First-principles data

At the HSE06 level, CsHClF (010) (space group Ima2) (t_film = 6.9 Å) shows an electron affinity (EA) of 1.3 eV.